[r2SCAN molecular dynamics] Si(111):CH3 (1 ML, atop every top Si), one impact of a neutral 50 eV Ar atom, incident along the normal, on a line that passes 1.03 Å from H 2.3 Å above the top and 1.30 Å from H 2.3 Å above the top, slab at 0 K (remark: not checked against measurements; the slab is thin for this impact; one trajectory, not a mean): kinetic energy of the Si ejected from the back = 3.08 eV, exit angle of the Si ejected from the back (from the normal) = 19 degrees